At the r2SCAN level, W2IrPt [Pmm2] (1/1 SL) shows a calculated band-gap energy of 0.00 eV.